Calculations on the reaction Hf-O + H2 → Hf-H + H-O of one molecule with one Hf-O bond in Hf2Si2O5N2 in non-crystalline form (at one 1.96 Å bond picked for a low transition state, with the attacked Hf bonded to 4 O and 2 N, and the leaving O to 1 Si and 1 Hf at an angle of 131° to the bond, with the molecule beside it, before it reacts) with r2SCAN+rVV10 (remark: a learned potential made the glass) yield a Bader charge of the attacked Hf of 2.53 e, a Bader charge of the leaving O of -1.45 e, a Bader charge of the molecule's attacking H of -0.03 e and a Bader charge of the transferred H of 0.02 e.